Relaxed structures from a DFT study of these cases:
- a layer of atomic F on the Ru(0001) surface; 5.2 F atoms/nm²
- subsurface interstitial F under the Ru(0001) surface
- inward diffusion of F at the Ru(0001) surface
- outward diffusion of F at the Ru(0001) surface
- the transition state for diffusion of F into the Ru(0001) surface

They can include metastable forms, forms that only their symmetry keeps from distorting, and reference structures, such as a clean host or a free molecule. Many lattices were held, and may come from another functional. Learned potentials proposed many of the starting structures, and made any amorphous part.

A slab (3 F and 54 Ru atoms), relaxed in rev-vdW-DF2 with the first 18 atoms held:
57
Lattice="8.127 0 0 -4.0635 7.0382 0 0 0 24.2" pbc="T T F"
Ru 0 1.564 5.5
Ru 2.709 1.564 5.5
Ru 5.418 1.564 5.5
Ru -1.355 3.91 5.5
Ru 1.354 3.91 5.5
Ru 4.064 3.91 5.5
Ru -2.709 6.256 5.5
Ru 0 6.256 5.5
Ru 2.709 6.256 5.5
Ru 1.355 0.782 7.637
Ru 4.064 0.782 7.637
Ru 6.772 0.782 7.637
Ru 0 3.128 7.637
Ru 2.709 3.128 7.637
Ru 5.418 3.128 7.637
Ru -1.355 5.474 7.637
Ru 1.355 5.474 7.637
Ru 4.064 5.474 7.637
Ru 0 1.561 9.753
Ru 2.711 1.565 9.753
Ru 5.416 1.565 9.753
Ru -1.353 3.911 9.753
Ru 1.352 3.911 9.753
Ru 4.063 3.907 9.753
Ru -2.711 6.257 9.753
Ru 0 6.253 9.753
Ru 2.711 6.257 9.753
Ru 1.356 0.783 11.92
Ru 4.062 0.779 11.92
Ru 6.769 0.783 11.92
Ru -0.001 3.125 11.92
Ru 2.705 3.129 11.92
Ru 5.419 3.129 11.92
Ru -1.358 5.475 11.92
Ru 1.356 5.475 11.92
Ru 4.063 5.471 11.92
Ru -0.002 1.567 14.067
Ru 2.705 1.562 14.068
Ru 5.418 1.562 14.067
Ru -1.359 3.908 14.068
Ru 1.355 3.908 14.067
Ru 4.061 3.913 14.067
Ru -2.709 6.254 14.067
Ru -0.002 6.259 14.067
Ru 2.705 6.254 14.068
Ru 1.334 0.771 16.11
Ru 4.061 0.802 16.11
Ru 6.789 0.771 16.11
Ru -0.002 3.148 16.11
Ru 2.725 3.117 16.11
Ru 5.397 3.117 16.11
Ru -1.338 5.463 16.11
Ru 1.334 5.463 16.11
Ru 4.061 5.494 16.11
F 8.123 0.001 17.779
F 4.06 2.347 17.779
F -0.004 4.693 17.779

A slab (3 F and 54 Ru atoms), relaxed in rev-vdW-DF2 with the first 18 atoms held:
57
Lattice="8.127 0 0 -4.0635 7.0382 0 0 0 24.2" pbc="T T F"
Ru 0 1.564 5.5
Ru 2.709 1.564 5.5
Ru 5.418 1.564 5.5
Ru -1.355 3.91 5.5
Ru 1.354 3.91 5.5
Ru 4.064 3.91 5.5
Ru -2.709 6.256 5.5
Ru 0 6.256 5.5
Ru 2.709 6.256 5.5
Ru 1.355 0.782 7.637
Ru 4.064 0.782 7.637
Ru 6.772 0.782 7.637
Ru 0 3.128 7.637
Ru 2.709 3.128 7.637
Ru 5.418 3.128 7.637
Ru -1.355 5.474 7.637
Ru 1.355 5.474 7.637
Ru 4.064 5.474 7.637
Ru -1.353 3.91 9.748
Ru 0.001 1.563 9.751
Ru 2.709 1.564 9.754
Ru 5.418 1.565 9.755
Ru 1.354 3.909 9.751
Ru 4.064 3.908 9.755
Ru -2.708 6.256 9.755
Ru -0.001 6.255 9.755
Ru 2.71 6.257 9.751
Ru 1.358 0.784 11.926
Ru 4.062 0.784 11.92
Ru 6.772 0.782 11.914
Ru 0.003 3.128 11.924
Ru 2.711 3.128 11.921
Ru 5.416 3.129 11.92
Ru -1.355 5.471 11.922
Ru 1.357 5.468 11.916
Ru 4.062 5.468 11.917
Ru -1.358 3.907 14.045
Ru 0.001 1.566 14.053
Ru 2.714 1.571 14.084
Ru 5.408 1.562 14.08
Ru 1.367 3.898 14.072
Ru 4.055 3.897 14.09
Ru -2.701 6.259 14.065
Ru -0.003 6.266 14.073
Ru 2.703 6.257 14.052
Ru 1.345 0.76 16.106
Ru 4.066 0.76 16.112
Ru 6.77 0.755 16.108
Ru 5.444 3.135 16.113
Ru -0.031 3.152 16.097
Ru -1.34 5.463 16.104
Ru 1.337 5.494 16.091
Ru 4.055 5.511 16.086
Ru 2.701 3.13 16.15
F -1.41 3.929 17.77
F 4.063 7.03 17.768
F 2.626 3.237 18.086

A slab (3 F and 54 Ru atoms), relaxed in rev-vdW-DF2 with the first 18 atoms held:
57
Lattice="8.127 0 0 -4.0635 7.0382 0 0 0 24.2" pbc="T T F"
Ru 0 1.564 5.5
Ru 2.709 1.564 5.5
Ru 5.418 1.564 5.5
Ru -1.355 3.91 5.5
Ru 1.354 3.91 5.5
Ru 4.064 3.91 5.5
Ru -2.709 6.256 5.5
Ru 0 6.256 5.5
Ru 2.709 6.256 5.5
Ru 1.355 0.782 7.637
Ru 4.064 0.782 7.637
Ru 6.772 0.782 7.637
Ru 0 3.128 7.637
Ru 2.709 3.128 7.637
Ru 5.418 3.128 7.637
Ru -1.355 5.474 7.637
Ru 1.355 5.474 7.637
Ru 4.064 5.474 7.637
Ru 5.419 1.563 9.747
Ru 1.355 3.909 9.747
Ru -2.708 6.255 9.747
Ru 0.001 1.563 9.757
Ru 2.71 1.563 9.757
Ru -1.354 3.909 9.757
Ru 4.064 3.909 9.757
Ru 0.001 6.255 9.757
Ru 2.71 6.255 9.757
Ru 1.356 0.78 11.92
Ru 4.065 0.78 11.92
Ru 6.774 0.78 11.92
Ru 0.002 3.126 11.92
Ru 2.711 3.126 11.92
Ru 5.42 3.126 11.92
Ru -1.353 5.472 11.92
Ru 1.356 5.472 11.92
Ru 4.065 5.472 11.92
Ru 5.42 1.561 14.043
Ru 1.357 3.907 14.043
Ru -2.707 6.253 14.043
Ru 0.003 1.561 14.082
Ru 2.712 1.561 14.082
Ru -1.352 3.907 14.082
Ru 4.066 3.907 14.082
Ru 0.002 6.253 14.082
Ru 2.711 6.253 14.082
Ru 1.357 0.743 16.106
Ru 4.097 0.796 16.106
Ru 6.745 0.796 16.105
Ru 0.033 3.142 16.106
Ru 2.681 3.142 16.105
Ru 5.421 3.089 16.106
Ru 1.357 5.435 16.106
Ru -1.383 5.488 16.105
Ru 4.097 5.488 16.106
F 5.419 1.565 17.785
F 1.356 3.91 17.785
F -2.707 6.256 17.785

A slab (3 F and 54 Ru atoms), relaxed in rev-vdW-DF2 with the first 18 atoms held:
57
Lattice="8.127 0 0 -4.0635 7.0382 0 0 0 24.2" pbc="T T F"
Ru 0 1.564 5.5
Ru 2.709 1.564 5.5
Ru 5.418 1.564 5.5
Ru -1.355 3.91 5.5
Ru 1.354 3.91 5.5
Ru 4.064 3.91 5.5
Ru -2.709 6.256 5.5
Ru 0 6.256 5.5
Ru 2.709 6.256 5.5
Ru 1.355 0.782 7.637
Ru 4.064 0.782 7.637
Ru 6.772 0.782 7.637
Ru 0 3.128 7.637
Ru 2.709 3.128 7.637
Ru 5.418 3.128 7.637
Ru -1.355 5.474 7.637
Ru 1.355 5.474 7.637
Ru 4.064 5.474 7.637
Ru 5.417 1.566 9.747
Ru -0.001 1.564 9.753
Ru 2.711 1.564 9.755
Ru -1.353 3.911 9.753
Ru 1.354 3.91 9.753
Ru 4.063 3.909 9.751
Ru -2.71 6.256 9.756
Ru 0 6.255 9.757
Ru 2.71 6.255 9.754
Ru 1.357 0.784 11.914
Ru 4.065 0.779 11.923
Ru 6.771 0.781 11.919
Ru -0.002 3.127 11.922
Ru 2.708 3.127 11.922
Ru 5.419 3.128 11.924
Ru -1.357 5.475 11.921
Ru 1.354 5.478 11.92
Ru 4.066 5.471 11.921
Ru 5.418 1.56 14.048
Ru 0.005 1.562 14.07
Ru 2.699 1.554 14.073
Ru -1.361 3.919 14.061
Ru 1.347 3.906 14.054
Ru 4.071 3.916 14.05
Ru -2.712 6.268 14.084
Ru -0.017 6.261 14.082
Ru 2.714 6.26 14.071
Ru 1.341 0.787 16.118
Ru 4.07 0.823 16.127
Ru 6.799 0.789 16.095
Ru -0.019 3.143 16.114
Ru 5.404 3.079 16.105
Ru 2.692 3.156 16.09
Ru -1.356 5.462 16.127
Ru 1.351 5.488 16.084
Ru 4.046 5.469 16.129
F 4.724 1.982 17.836
F -0.197 4.565 17.786
F 2.928 4.565 17.78

A slab (3 F and 54 Ru atoms), relaxed in rev-vdW-DF2 with the first 18 atoms held:
57
Lattice="8.127 0 0 -4.0635 7.0382 0 0 0 24.2" pbc="T T F"
Ru 0 1.564 5.5
Ru 2.709 1.564 5.5
Ru 5.418 1.564 5.5
Ru -1.355 3.91 5.5
Ru 1.354 3.91 5.5
Ru 4.064 3.91 5.5
Ru -2.709 6.256 5.5
Ru 0 6.256 5.5
Ru 2.709 6.256 5.5
Ru 1.355 0.782 7.637
Ru 4.064 0.782 7.637
Ru 6.772 0.782 7.637
Ru 0 3.128 7.637
Ru 2.709 3.128 7.637
Ru 5.418 3.128 7.637
Ru -1.355 5.474 7.637
Ru 1.355 5.474 7.637
Ru 4.064 5.474 7.637
Ru 2.712 1.565 9.749
Ru -0.001 1.565 9.753
Ru 5.418 1.565 9.751
Ru -1.354 3.91 9.753
Ru 1.354 3.912 9.757
Ru 4.062 3.909 9.754
Ru -2.708 6.258 9.753
Ru 0 6.255 9.752
Ru 2.711 6.256 9.755
Ru 1.356 0.784 11.919
Ru 4.064 0.782 11.923
Ru 6.77 0.78 11.92
Ru 0.005 3.129 11.919
Ru 2.706 3.13 11.923
Ru 5.419 3.131 11.921
Ru -1.353 5.477 11.921
Ru 1.357 5.477 11.921
Ru 4.064 5.472 11.915
Ru 2.707 1.568 14.047
Ru 5.422 1.557 14.048
Ru 0.004 1.558 14.066
Ru -1.352 3.922 14.055
Ru 1.369 3.924 14.088
Ru 4.06 3.922 14.074
Ru -2.713 6.251 14.07
Ru 0.013 6.258 14.06
Ru 2.719 6.25 14.087
Ru 1.348 0.755 16.092
Ru 4.034 0.825 16.099
Ru 6.784 0.794 16.12
Ru 0.006 3.104 16.083
Ru 2.739 3.099 16.13
Ru 5.453 3.136 16.09
Ru -1.324 5.488 16.118
Ru 1.334 5.481 16.136
Ru 4.075 5.48 16.118
F 3.405 1.935 17.838
F 6.669 2.294 17.763
F -0.011 5.162 17.821

A slab (3 F and 54 Ru atoms), relaxed in rev-vdW-DF2 with the first 18 atoms held:
57
Lattice="8.127 0 0 -4.0635 7.0382 0 0 0 24.2" pbc="T T F"
Ru 0 1.564 5.5
Ru 2.709 1.564 5.5
Ru 5.418 1.564 5.5
Ru -1.355 3.91 5.5
Ru 1.354 3.91 5.5
Ru 4.064 3.91 5.5
Ru -2.709 6.256 5.5
Ru 0 6.256 5.5
Ru 2.709 6.256 5.5
Ru 1.355 0.782 7.637
Ru 4.064 0.782 7.637
Ru 6.772 0.782 7.637
Ru 0 3.128 7.637
Ru 2.709 3.128 7.637
Ru 5.418 3.128 7.637
Ru -1.355 5.474 7.637
Ru 1.355 5.474 7.637
Ru 4.064 5.474 7.637
Ru 4.064 3.908 9.749
Ru 0 1.564 9.752
Ru 2.711 1.566 9.753
Ru 5.416 1.566 9.753
Ru -1.353 3.91 9.753
Ru 1.353 3.91 9.753
Ru -2.71 6.256 9.752
Ru 0 6.255 9.756
Ru 2.71 6.256 9.752
Ru 1.355 0.778 11.919
Ru 4.064 0.78 11.922
Ru 6.772 0.778 11.919
Ru 0 3.126 11.92
Ru 2.71 3.133 11.925
Ru 5.418 3.133 11.925
Ru -1.359 5.477 11.92
Ru 1.36 5.477 11.92
Ru 4.064 5.473 11.918
Ru 0 1.562 14.069
Ru 2.7 1.56 14.059
Ru 5.427 1.56 14.059
Ru -1.35 3.909 14.063
Ru 1.35 3.909 14.064
Ru 4.064 3.925 14.058
Ru -2.714 6.255 14.079
Ru 0 6.256 14.073
Ru 2.715 6.255 14.079
Ru 1.352 0.792 16.103
Ru 4.063 0.807 16.099
Ru 6.776 0.792 16.103
Ru 0 3.128 16.121
Ru 2.719 3.096 16.099
Ru 5.408 3.096 16.099
Ru -1.332 5.478 16.108
Ru 1.332 5.479 16.109
Ru 4.064 5.486 16.142
F 4.063 2.338 17.758
F -0.004 4.69 17.771
F 4.067 5.416 18.077

A slab (3 F and 54 Ru atoms), relaxed in rev-vdW-DF2 with the first 18 atoms held:
57
Lattice="8.127 0 0 -4.0635 7.0382 0 0 0 24.2" pbc="T T F"
Ru 0 1.564 5.5
Ru 2.709 1.564 5.5
Ru 5.418 1.564 5.5
Ru -1.355 3.91 5.5
Ru 1.354 3.91 5.5
Ru 4.064 3.91 5.5
Ru -2.709 6.256 5.5
Ru 0 6.256 5.5
Ru 2.709 6.256 5.5
Ru 1.355 0.782 7.637
Ru 4.064 0.782 7.637
Ru 6.772 0.782 7.637
Ru 0 3.128 7.637
Ru 2.709 3.128 7.637
Ru 5.418 3.128 7.637
Ru -1.355 5.474 7.637
Ru 1.355 5.474 7.637
Ru 4.064 5.474 7.637
Ru 0.001 1.563 9.749
Ru 5.417 1.563 9.749
Ru 2.709 1.562 9.756
Ru -1.355 3.909 9.755
Ru 1.354 3.909 9.754
Ru 4.064 3.909 9.754
Ru -2.709 6.256 9.755
Ru 0 6.256 9.755
Ru 2.709 6.254 9.753
Ru 1.355 0.779 11.923
Ru 4.062 0.779 11.923
Ru 6.772 0.779 11.923
Ru -0.004 3.125 11.92
Ru 2.708 3.124 11.918
Ru 5.421 3.125 11.92
Ru -1.355 5.472 11.916
Ru 1.351 5.471 11.92
Ru 4.066 5.471 11.92
Ru 0.002 1.562 14.049
Ru 5.414 1.562 14.049
Ru 2.708 1.545 14.077
Ru -1.356 3.927 14.083
Ru 1.337 3.914 14.056
Ru 4.079 3.914 14.057
Ru -2.697 6.252 14.088
Ru -0.014 6.253 14.088
Ru 2.708 6.251 14.051
Ru 1.328 0.802 16.133
Ru 4.087 0.802 16.133
Ru 6.772 0.768 16.07
Ru 0.004 3.101 16.116
Ru 5.412 3.1 16.117
Ru 2.708 3.158 16.059
Ru -1.356 5.479 16.126
Ru 1.365 5.471 16.11
Ru 4.051 5.471 16.111
F 0.748 2.023 17.836
F 4.683 2.012 17.836
F 2.705 4.753 17.761

A slab (3 F and 54 Ru atoms), relaxed in rev-vdW-DF2 with the first 18 atoms held:
57
Lattice="8.127 0 0 -4.0635 7.0382 0 0 0 24.2" pbc="T T F"
Ru 0 1.564 5.5
Ru 2.709 1.564 5.5
Ru 5.418 1.564 5.5
Ru -1.355 3.91 5.5
Ru 1.354 3.91 5.5
Ru 4.064 3.91 5.5
Ru -2.709 6.256 5.5
Ru 0 6.256 5.5
Ru 2.709 6.256 5.5
Ru 1.355 0.782 7.637
Ru 4.064 0.782 7.637
Ru 6.772 0.782 7.637
Ru 0 3.128 7.637
Ru 2.709 3.128 7.637
Ru 5.418 3.128 7.637
Ru -1.355 5.474 7.637
Ru 1.355 5.474 7.637
Ru 4.064 5.474 7.637
Ru -0.001 1.543 9.717
Ru -2.728 6.267 9.717
Ru 2.727 6.267 9.717
Ru 2.723 1.573 9.768
Ru 5.402 1.573 9.768
Ru -1.366 3.904 9.762
Ru 1.365 3.904 9.762
Ru 4.063 3.893 9.769
Ru -0.001 6.269 9.762
Ru -0.001 2.901 11.808
Ru -1.552 5.588 11.808
Ru 1.549 5.588 11.807
Ru 1.353 0.782 11.978
Ru 4.062 0.773 11.983
Ru 6.771 0.782 11.978
Ru 2.699 3.133 11.984
Ru 5.424 3.133 11.984
Ru 4.062 5.474 11.978
F -0.001 4.692 12.8
Ru 2.713 1.567 14.133
Ru 5.41 1.568 14.133
Ru 4.061 3.903 14.133
Ru -0.003 1.589 14.159
Ru -2.691 6.244 14.159
Ru 2.685 6.244 14.159
Ru -1.441 3.862 14.315
Ru 1.435 3.862 14.315
Ru -0.003 6.352 14.315
Ru 1.329 0.769 16.199
Ru 4.06 0.823 16.244
Ru 6.792 0.769 16.198
Ru 2.74 3.108 16.244
Ru 5.379 3.108 16.244
Ru 4.06 5.5 16.199
Ru -0.004 3.098 16.289
Ru -1.384 5.489 16.289
Ru 1.377 5.49 16.289
F 4.062 2.346 17.919
F -0.002 4.691 17.921

A slab (3 F and 54 Ru atoms), relaxed in rev-vdW-DF2 with the first 18 atoms held:
57
Lattice="8.127 0 0 -4.0635 7.0382 0 0 0 24.2" pbc="T T F"
Ru 0 1.564 5.5
Ru 2.709 1.564 5.5
Ru 5.418 1.564 5.5
Ru -1.355 3.91 5.5
Ru 1.354 3.91 5.5
Ru 4.064 3.91 5.5
Ru -2.709 6.256 5.5
Ru 0 6.256 5.5
Ru 2.709 6.256 5.5
Ru 1.355 0.782 7.637
Ru 4.064 0.782 7.637
Ru 6.772 0.782 7.637
Ru 0 3.128 7.637
Ru 2.709 3.128 7.637
Ru 5.418 3.128 7.637
Ru -1.355 5.474 7.637
Ru 1.355 5.474 7.637
Ru 4.064 5.474 7.637
Ru -0.005 1.542 9.744
Ru 2.715 1.541 9.74
Ru 5.416 1.565 9.747
Ru -1.374 3.917 9.745
Ru 4.086 3.916 9.74
Ru -0.016 6.269 9.744
Ru 2.726 6.272 9.744
Ru 1.354 3.91 9.77
Ru -2.709 6.256 9.765
Ru -0.204 3.011 11.824
Ru 2.913 3.01 11.824
Ru 1.354 5.709 11.824
Ru 1.36 0.799 11.965
Ru 4.027 0.761 11.992
Ru 6.808 0.761 11.982
Ru 5.418 3.17 11.991
Ru -1.342 5.467 11.984
Ru 4.052 5.461 11.965
F 1.35 3.913 12.684
Ru 5.427 1.559 14.126
Ru -2.709 6.257 14.139
Ru 0.004 1.587 14.175
Ru 2.701 1.588 14.165
Ru -1.335 3.892 14.195
Ru 4.039 3.904 14.165
Ru 0.025 6.248 14.195
Ru 2.692 6.241 14.175
Ru 1.36 3.906 14.648
Ru 1.34 0.75 16.209
Ru 4.077 0.811 16.208
Ru 6.792 0.77 16.203
Ru 5.399 3.102 16.207
Ru -1.377 5.488 16.226
Ru 4.084 5.502 16.209
Ru -0.114 3.042 16.4
Ru 2.798 3.077 16.366
Ru 1.373 5.615 16.401
F 4.217 2.258 17.929
F -0.129 4.763 17.926

A slab (3 F and 54 Ru atoms), relaxed in rev-vdW-DF2 with the first 18 atoms held:
57
Lattice="8.127 0 0 -4.0635 7.0382 0 0 0 24.2" pbc="T T F"
Ru 0 1.564 5.5
Ru 2.709 1.564 5.5
Ru 5.418 1.564 5.5
Ru -1.355 3.91 5.5
Ru 1.354 3.91 5.5
Ru 4.064 3.91 5.5
Ru -2.709 6.256 5.5
Ru 0 6.256 5.5
Ru 2.709 6.256 5.5
Ru 1.355 0.782 7.637
Ru 4.064 0.782 7.637
Ru 6.772 0.782 7.637
Ru 0 3.128 7.637
Ru 2.709 3.128 7.637
Ru 5.418 3.128 7.637
Ru -1.355 5.474 7.637
Ru 1.355 5.474 7.637
Ru 4.064 5.474 7.637
Ru 1.353 3.834 9.701
Ru -0.066 6.292 9.701
Ru 2.772 6.293 9.699
Ru -0.002 1.564 9.78
Ru 2.713 1.566 9.773
Ru 5.415 1.575 9.79
Ru -1.362 3.906 9.791
Ru 4.072 3.902 9.79
Ru -2.71 6.255 9.78
Ru 1.353 5.473 11.502
Ru 1.357 0.783 11.987
Ru 4.054 0.774 11.977
Ru 6.777 0.777 11.968
Ru 0.002 3.117 11.968
Ru 2.697 3.124 11.977
Ru 5.423 3.131 12.008
Ru -1.363 5.481 11.968
Ru 4.062 5.48 11.968
F 1.342 5.466 13.424
Ru 2.741 1.582 14.149
Ru 5.423 1.525 14.157
Ru -0.019 1.577 14.184
Ru -1.321 3.929 14.183
Ru 4.033 3.933 14.158
Ru -2.707 6.233 14.184
Ru 1.362 3.706 14.347
Ru -0.172 6.364 14.347
Ru 2.886 6.358 14.317
Ru 5.391 3.112 16.219
Ru 1.343 0.775 16.258
Ru 4.082 0.822 16.301
Ru 6.802 0.796 16.295
Ru -0.031 3.117 16.319
Ru 2.754 3.123 16.301
Ru -1.379 5.452 16.319
Ru 1.397 5.498 16.302
Ru 4.09 5.492 16.295
F 4.205 2.427 17.947
F -0.229 4.559 17.963

A slab (3 F and 54 Ru atoms), relaxed in rev-vdW-DF2 with the first 18 atoms held:
57
Lattice="8.127 0 0 -4.0635 7.0382 0 0 0 24.2" pbc="T T F"
Ru 0 1.564 5.5
Ru 2.709 1.564 5.5
Ru 5.418 1.564 5.5
Ru -1.355 3.91 5.5
Ru 1.354 3.91 5.5
Ru 4.064 3.91 5.5
Ru -2.709 6.256 5.5
Ru 0 6.256 5.5
Ru 2.709 6.256 5.5
Ru 1.355 0.782 7.637
Ru 4.064 0.782 7.637
Ru 6.772 0.782 7.637
Ru 0 3.128 7.637
Ru 2.709 3.128 7.637
Ru 5.418 3.128 7.637
Ru -1.355 5.474 7.637
Ru 1.355 5.474 7.637
Ru 4.064 5.474 7.637
Ru 2.73 1.576 9.711
Ru 5.397 1.576 9.711
Ru 4.063 3.886 9.711
Ru 0 1.578 9.758
Ru -1.341 3.918 9.775
Ru 1.34 3.918 9.775
Ru -2.697 6.249 9.759
Ru 0 6.24 9.775
Ru 2.697 6.249 9.759
Ru 1.561 0.901 11.799
Ru 6.566 0.901 11.799
Ru 4.063 5.235 11.8
Ru 4.063 0.779 12.003
Ru 0 3.12 11.983
Ru 2.707 3.129 12.003
Ru 5.42 3.129 12.003
Ru -1.362 5.478 11.984
Ru 1.362 5.478 11.983
F 0 0 12.762
Ru 2.672 1.543 14.138
Ru 5.455 1.543 14.138
Ru 4.063 3.951 14.138
Ru -1.344 3.916 14.159
Ru 1.344 3.916 14.158
Ru 0 6.244 14.159
Ru 0 1.652 14.324
Ru -2.633 6.212 14.324
Ru 2.633 6.212 14.324
Ru 4.063 0.813 16.197
Ru 2.735 3.112 16.197
Ru 5.391 3.112 16.197
Ru 1.353 0.781 16.285
Ru 6.774 0.781 16.285
Ru 0 3.148 16.26
Ru -1.339 5.465 16.261
Ru 1.339 5.465 16.261
Ru 4.063 5.475 16.285
F 4.065 2.346 17.872
F 0.001 4.692 17.921

A slab (3 F and 54 Ru atoms), relaxed in rev-vdW-DF2 with the first 18 atoms held:
57
Lattice="8.127 0 0 -4.0635 7.0382 0 0 0 24.2" pbc="T T F"
Ru 0 1.564 5.5
Ru 2.709 1.564 5.5
Ru 5.418 1.564 5.5
Ru -1.355 3.91 5.5
Ru 1.354 3.91 5.5
Ru 4.064 3.91 5.5
Ru -2.709 6.256 5.5
Ru 0 6.256 5.5
Ru 2.709 6.256 5.5
Ru 1.355 0.782 7.637
Ru 4.064 0.782 7.637
Ru 6.772 0.782 7.637
Ru 0 3.128 7.637
Ru 2.709 3.128 7.637
Ru 5.418 3.128 7.637
Ru -1.355 5.474 7.637
Ru 1.355 5.474 7.637
Ru 4.064 5.474 7.637
Ru -1.356 3.91 9.744
Ru 0.001 6.259 9.746
Ru 2.707 6.254 9.747
Ru 0.003 1.565 9.754
Ru 2.706 1.568 9.764
Ru 5.419 1.565 9.76
Ru 1.35 3.914 9.759
Ru 4.057 3.912 9.763
Ru -2.706 6.257 9.766
Ru 1.373 0.793 11.885
Ru 4.062 0.796 11.927
Ru 6.769 0.773 11.909
Ru 0 3.132 11.904
Ru 2.697 3.14 11.924
Ru 5.412 3.13 11.917
Ru -1.343 5.472 11.875
Ru 1.349 5.48 11.911
Ru 4.06 5.459 11.881
F -3.161 6.552 13.821
Ru -1.357 3.879 14.016
Ru 0.024 6.289 14.02
Ru -0.012 1.582 14.061
Ru 2.713 1.618 14.086
Ru 5.404 1.577 14.085
Ru 1.33 3.925 14.098
Ru 4.026 3.879 14.088
Ru 2.642 6.239 14.105
Ru -1.887 5.762 15.622
Ru 3.996 0.829 16.135
Ru 6.757 0.792 16.114
Ru 0.012 3.077 16.139
Ru 2.685 3.182 16.147
Ru 5.391 3.172 16.15
Ru 3.867 5.431 16.244
Ru 1.311 5.527 16.213
Ru 1.314 0.981 16.344
Ru -0.944 4.791 17.444
F 2.73 0.558 17.917
F 0.743 5.525 18.33
